When ScInP2 (space group No. 123) is calculated with SevenNet-l3i5 (machine-learned potential), the E_f is -0.71 eV/atom.